## dipalladium silicide (space group P6̄2m), Al_{Pd} center (11-fold site), x_Al = 8.33%
HISS results
near-Fermi-level density of states (DOS, window half-width ≈ 0.4 eV): 0.183 states/eV per atom

## Mn₂Pd₃ (space group I4/mmm)
r²SCAN results
remark: not the ground state
computed energy band gap: 0.00 eV

## Sr2PdNi3Sn4 (space group P-4m2), neutral Sr vacancy, 30-atom cell, from the pure elements
LDA results
remark: doubtful: it includes the strain energy of another functional's geometry
formation energy E_f: 3.77 eV

## Ca₂RhNiGe₂ (space group P4̄m2), neutral Vac_{Ca} center, vs. pure elements, 24 atoms/cell
r2SCAN+rVV10 results
formation energy E_f: 2.36 eV